{"compound": "VTe2", "space_group": "P6_3mc", "system": "at 1 GPa", "method": "HSE06", "theoretical energy band gap [eV]": 0.00}
{"compound": "WGe2", "space_group": "I4/mmm", "method": "HSE06", "theoretical energy band gap [eV]": 0.00}